Simulation summary

According to DFT (PBEsol), a random distribution of interstitial nitrogen in IrAl (Pm-3m) (concentration of 6.1 per 100 lattice sites, initially placed at the site identified by a DFT search) (remark: the interstitials may not be on their most stable site; many interstitials left their starting site; a cell changed shape, which a film might not allow; not fully relaxed) has a ΔE per interstitial when the relaxation is started instead from the site chosen by a machine-learned potential of 0.08 eV.
According to r2SCAN on PBEsol geometries, randomly placed interstitial C atoms in CoSi2 (Fm-3m) (12.1 per 100 lattice sites, begun on the site that a DFT search chose, begun with parallel moments) (remark: the interstitials may not be on their most stable site; many defects may have changed form on relaxing; some light atoms bonded to each other; not fully relaxed; this functional tends to overestimate metals' moments) has a ΔE per interstitial when the relaxation is started instead from the site chosen by a machine-learned potential of 0.21 eV and a per-interstitial energy change on starting instead near Co sites, with the Co atoms moved between the sites of 0.41 eV.